Calculated properties

In9MoNb2 [Fmmm, orthorhombic]; WC (remark: doubtful: it includes the strain energy of another functional's geometry); mixing energy relative to MoIn3 and NbIn3 in the I4/mmm structure 8.728 meV atom⁻¹
MgLiKS2 [I-4m2, tetragonal]; HSE06; calculated band gap 4.25 eV